{"formula": "hexagonal GaInO3", "case": "neutral vacant Ga site (Va_Ga), 30-site supercell", "xc": "GGA-PBEsol", "calculated widest gap in the density of states around EF [eV]": 1.425, "calculated highest occupied to lowest unoccupied eigenvalue gap [eV]": 0.000, "observed": "undoped GaInO3 (β-Ga2O3 type, C2/m): band gap = 3.3 eV (approximate)"}